Calculated properties

We ran HISS on interstitial H in amorphous In-Sn-Zn oxide (In:Sn:Zn = 4:1:1) (Fermi level at the conduction band minimum, against ½H2) (remark: a learned potential made the glass; not checked against measurements) and found that its inter-sample standard deviation of the defect formation energy at its most stable site, charge +1 is 0.25 eV and its standard deviation across samples of the formation energy at the most stable site in charge state -1 (hydride only for charge -1) is 0.20 eV.
When the band of the O-H stretch of OH bonded to Hf (the 3rd highest in wavenumber of 3 such; one mode per cell) at the reacting site after the step O-HfCl(OH)2* + H2O → O-Hf(OH)3* + HCl (earlier: HfCl4 binds at O-H and loses Cl as HCl, then H2O replaces the grafted group's Cl with OH, releasing HCl (twice)) on α-cristobalite SiO₂(101) with a single-silanol density of 4.9 nm⁻² (1.6 nm² surface cell) is calculated with rev-vdW-DF2 (remark: not checked against measurements; the product may have lower forms), the infrared intensity per cell for polarization perpendicular to the surface is 20 km/mol.
When F on O's site next to Ge on Y's site in cubic Y2O3 [Ia-3] (charge 0, on the Y site with 6 O at 2.28 Å, atom: Y with 5 O at 2.23 to 2.32 Å and 1 F at 2.25 Å, 2.2 Å from the defect) is calculated with r²SCAN ΔSCF (remark: such values missed their lab check, which had only other elements), the Y 3d core-level shift relative to the same site in the perfect crystal is 0.23 eV, the Y 3d XPS chemical shift vs. the mean of all yttrium sites in the defect-free crystal is 0.20 eV, the Y 3d initial-state CLS vs. the equivalent site in defect-free bulk is 0.19 eV and the screening contribution to the Y 3d binding-energy shift with respect to the corresponding site in the pristine crystal is 0.04 eV.
We ran binary-encounter-Bethe (BEB) theory on Hartree-Fock orbitals with an ωB97M-V threshold on gaseous Fe(CO)4 (name: tetracarbonyliron) (remark: not checked against measurements; a ground state's spin is unsure) and found that its Maxwellian electron-impact ionization rate coefficient at Te = 2 eV is 4.5e-16 m³/s and its Maxwellian electron-impact ionization rate coefficient at Te = 3 eV is 2.5e-15 m³/s.
When the tetragonal (P42/nmc) phase of ZrO₂ doped with Sc on 12.5% of cation sites, with 3.12% of the O sites vacant for charge compensation (epitaxially strained to the (111) plane of the polar phase at 0% biaxial strain, in its own lowest-energy orientation, single Zr₂₈Sc₄O₆₂ SQS) is calculated with LDA (remark: not checked against measurements), the tr(ε∞)/3 is 5.49.
When one impact of a neutral 15 eV Ar atom on clean MgO(100) (incident along the normal, aimed at a point 0.1 Å from the highest Mg atom, on a line that passes 0.10 Å from Mg at the top and 0.09 Å from O 2.1 Å below the top, slab at 0 K, at the moment of the greatest force on the projectile) is calculated with r²SCAN molecular dynamics (remark: one trajectory, not a mean), the net force on the projectile is 27.1 eV/Å, the nearest-neighbour projectile–Mg separation dNN is 1.63 Å and the depth of the projectile relative to the highest host atom (positive below, negative above) is -1.37 Å.
We ran BEEF-vdW on rev-vdW-DF2 geometries on an ordered monolayer of the amine C10H6F17N (R-NH2 → RNH2*, R = 1H,1H,2H,2H-perfluorodecyl) on pristine AlN(101̄0) (remark: not checked against measurements; a small difference, which magnifies errors; at one density or more, protons moved, so the layer isn't quite the equation's product) and found that its ΔE per added molecule (2.16 → 2.59 molecules/nm², ΔE < 0 favorable) is -3.7 eV and its ΔE per added molecule (2.59 → 3.24 molecules/nm², ΔE < 0 favorable) is -3.2 eV.
We ran transition-state theory on rev-vdW-DF2 with r²SCAN+rVV10's prefactor on a single B adatom on monolayer 1T-ZrS2 (remark: the same calculation in r2SCAN+rVV10 missed its lab check on barriers) and found that its per-path rate constant for hopping in the lowest-barrier direction at 25 °C is 95 s⁻¹, its per-path rate constant for hopping in the lowest-barrier direction at 100 °C is 16000 s⁻¹, its per-path rate constant for hopping in the lowest-barrier direction at 250 °C is 5.3e+06 s⁻¹ and its per-path rate constant for hopping in the lowest-barrier direction at 400 °C is 1.3e+08 s⁻¹.